Task: estimate the r2SCAN+rVV10 result for the band of the torsion of OH bonded to Si (mixed with the bend of OH bonded to Ru; the higher in wavenumber of 2 such; one mode per cell) at the reacting site after the step O-Ru(C5H5)(CO)2* + H2O → O-Ru(OH)(CO)2* + CpH (earlier: RuCpEt(CO)2 binds at O-H and loses Et as C2H6) on SiO2(101) (α-cristobalite, 4.9 single silanols/nm²) (1.6 nm² per periodic cell) (remark: such values missed their lab check in r2SCAN+rVV10; the product may have lower forms).
Answer: harmonic vibrational wavenumber ν̃ 1033 cm-1 and ν̃_harm with H replaced by ²H 745 cm-1